Relaxed structures from a DFT study of O on N's site at the coherent twin boundary through the cations on (111) in HfN (Fm-3m)

They can include metastable forms and reference structures, such as a clean host or a free molecule. Learned potentials proposed many of the starting structures, and made any amorphous part.

A guest at one site (Hf126N125O), relaxed in r2SCAN:
252
Lattice="9.6 0 0 -4.8 8.3139 0 0 0 36.7369" pbc="T T T"
Hf 4.8 0.907 1.228
Hf 3.185 3.703 1.228
Hf 6.415 3.703 1.228
Hf 1.664 0.961 1.305
Hf 7.936 0.961 1.305
Hf 0 3.707 1.25
Hf 4.8 6.393 1.305
Hf -1.59 6.461 1.25
Hf 1.59 6.461 1.25
N 0 1.838 2.518
N -3.209 7.395 2.518
N 3.209 7.395 2.518
N 3.212 1.855 2.552
N 6.388 1.855 2.552
N -1.609 4.614 2.557
N 1.609 4.614 2.557
N 4.8 4.604 2.552
N 0 7.4 2.557
Hf 4.8 2.771 3.83
Hf 0 5.543 3.833
Hf 0 0 3.85
Hf -1.58 2.764 3.853
Hf 1.58 2.764 3.853
Hf -3.197 5.563 3.853
Hf 3.197 5.563 3.853
Hf -1.616 8.3 3.853
Hf 1.616 8.3 3.853
N 1.61 0.93 5.186
N 4.8 0.928 5.176
N 7.99 0.93 5.186
N 0 3.713 5.19
N 3.204 3.693 5.176
N 6.396 3.693 5.176
N -1.584 6.457 5.19
N 1.584 6.457 5.19
N 4.8 6.454 5.186
Hf 0 1.84 6.464
Hf 3.198 1.846 6.485
Hf 6.402 1.846 6.485
Hf -1.602 4.617 6.477
Hf 1.602 4.617 6.477
Hf 4.8 4.622 6.485
Hf -3.206 7.394 6.464
Hf 0 7.393 6.477
Hf 3.206 7.394 6.464
N 0 0 7.739
N -1.596 2.769 7.731
N 1.596 2.769 7.731
N 4.8 2.771 7.731
N -3.2 5.547 7.731
N 0 5.543 7.729
N 3.2 5.547 7.731
N -1.603 8.312 7.731
N 1.603 8.312 7.731
Hf 1.6 0.924 9.122
Hf 4.8 0.923 9.122
Hf 8 0.924 9.122
Hf 0 3.696 9.122
Hf 3.199 3.695 9.122
Hf 6.401 3.695 9.122
Hf -1.599 6.466 9.122
Hf 1.599 6.466 9.122
Hf 4.8 6.467 9.122
N 0 0 10.514
N 3.2 0.001 10.512
N 6.4 0.001 10.512
N 1.601 2.77 10.512
N 4.8 2.771 10.513
N 7.999 2.77 10.512
N 0 5.543 10.512
N 3.201 5.542 10.512
N 6.399 5.542 10.512
Hf 0 1.847 11.774
Hf 3.2 1.847 11.775
Hf 6.4 1.847 11.775
Hf -1.6 4.619 11.773
Hf 1.6 4.619 11.773
Hf 4.8 4.619 11.775
Hf -3.2 7.39 11.774
Hf 0 7.391 11.773
Hf 3.2 7.39 11.774
N 1.6 0.923 13.065
N 4.8 0.924 13.065
N 8 0.923 13.065
N 0 3.696 13.064
N 3.2 3.695 13.065
N 6.4 3.695 13.065
N -1.599 6.466 13.064
N 1.599 6.466 13.064
N 4.8 6.467 13.065
Hf 0 0 14.395
Hf 3.199 -0.001 14.394
Hf 6.401 -0.001 14.394
Hf -1.599 2.771 14.394
Hf 1.599 2.771 14.394
Hf 4.8 2.771 14.395
Hf -3.2 5.543 14.394
Hf 0 5.543 14.394
Hf 3.2 5.543 14.394
N 0 1.848 15.7
N 3.201 1.848 15.7
N 6.399 1.848 15.7
N -1.6 4.619 15.7
N 1.6 4.619 15.7
N 4.8 4.618 15.7
N -3.2 7.39 15.7
N 0 7.39 15.7
N 3.2 7.39 15.7
Hf 1.601 0.924 16.996
Hf 4.8 0.923 16.998
Hf 8 0.924 16.996
Hf 0 3.695 16.997
Hf 3.2 3.695 16.998
Hf 6.4 3.695 16.998
Hf -1.6 6.467 16.997
Hf 1.6 6.467 16.997
Hf 4.8 6.466 16.996
N 0 0 18.305
N 3.199 0 18.305
N 6.401 0 18.305
N -1.6 2.77 18.305
N 1.6 2.77 18.305
N 4.8 2.771 18.306
N -3.201 5.543 18.305
N 0 5.543 18.305
N 3.201 5.543 18.305
Hf 0 1.848 19.615
Hf 3.2 1.847 19.614
Hf 6.4 1.847 19.614
Hf -1.6 4.619 19.613
Hf 1.6 4.619 19.613
Hf 4.8 4.619 19.614
Hf -3.199 7.39 19.615
Hf 0 7.39 19.613
Hf 3.199 7.39 19.615
N 1.6 0.924 20.91
N 4.8 0.924 20.911
N 8 0.924 20.91
N 0 3.696 20.911
N 3.2 3.695 20.911
N 6.4 3.695 20.911
N -1.599 6.466 20.911
N 1.599 6.466 20.911
N 4.8 6.466 20.91
Hf 0 0 22.215
Hf 3.199 0.001 22.217
Hf 6.401 0.001 22.217
Hf -1.6 2.77 22.217
Hf 1.6 2.77 22.217
Hf 4.8 2.771 22.217
Hf -3.201 5.543 22.217
Hf 0 5.543 22.216
Hf 3.201 5.543 22.217
N 0 1.847 23.546
N 3.201 1.848 23.547
N 6.399 1.848 23.547
N -1.6 4.619 23.546
N 1.6 4.619 23.546
N 4.8 4.618 23.547
N -3.2 7.39 23.546
N 0 7.39 23.546
N 3.2 7.39 23.546
Hf 1.6 0.924 24.837
Hf 4.8 0.923 24.838
Hf 8 0.924 24.837
Hf 0 3.695 24.836
Hf 3.2 3.695 24.838
Hf 6.4 3.695 24.838
Hf -1.6 6.466 24.836
Hf 1.6 6.466 24.836
Hf 4.8 6.467 24.837
N 0 0 26.096
N -1.599 2.771 26.099
N 1.599 2.771 26.099
N 4.8 2.771 26.099
N -3.199 5.543 26.099
N 0 5.543 26.098
N 3.199 5.543 26.099
N -1.6 8.313 26.099
N 1.6 8.313 26.099
Hf 0 1.847 27.489
Hf 3.201 1.848 27.489
Hf 6.399 1.848 27.489
Hf -1.601 4.618 27.489
Hf 1.601 4.618 27.489
Hf 4.8 4.618 27.489
Hf -3.2 7.39 27.489
Hf 0 7.391 27.489
Hf 3.2 7.39 27.489
N 0 0 28.872
N 3.197 0.002 28.88
N 6.403 0.002 28.88
N 1.6 2.767 28.88
N 4.8 2.771 28.881
N 8 2.767 28.88
N 0 5.543 28.88
N 3.204 5.544 28.88
N 6.396 5.544 28.88
Hf 1.594 0.92 30.147
Hf 4.8 0.921 30.134
Hf 8.006 0.92 30.147
Hf 0 3.692 30.126
Hf 3.198 3.696 30.134
Hf 6.402 3.696 30.134
Hf -1.602 6.468 30.126
Hf 1.602 6.468 30.126
Hf 4.8 6.474 30.147
N 0 1.86 31.425
N 3.216 1.857 31.421
N 6.384 1.857 31.421
N -1.596 4.621 31.435
N 1.596 4.621 31.435
N 4.8 4.601 31.421
N -3.19 7.384 31.425
N 0 7.386 31.435
N 3.19 7.384 31.425
Hf 0 0 32.761
Hf 3.184 0.013 32.758
Hf 6.416 0.013 32.758
Hf 1.603 2.75 32.758
Hf 4.8 2.771 32.778
Hf 7.997 2.75 32.758
Hf 0 5.543 32.781
Hf 3.22 5.55 32.758
Hf 6.38 5.55 32.758
N 1.591 0.919 34.093
N 4.8 0.913 34.054
N 8.009 0.919 34.093
N 0 3.709 34.059
N 3.191 3.7 34.054
N 6.409 3.7 34.054
N -1.588 6.459 34.059
N 1.588 6.459 34.059
N 4.8 6.476 34.093
Hf 0 1.921 35.306
Hf -3.136 7.353 35.306
Hf 3.136 7.353 35.306
Hf 3.21 1.853 35.361
Hf 6.39 1.853 35.361
Hf -1.615 4.61 35.383
Hf 1.615 4.61 35.383
Hf 4.8 4.607 35.361
Hf 0 7.407 35.383
O 0 0 36.674
N 3.162 0 36.674
N 6.438 0 36.674
N -1.581 2.738 36.674
N 1.581 2.738 36.674
N 4.8 2.771 36.686
N 0 5.543 36.662
N -3.219 5.576 36.674
N 3.219 5.576 36.674
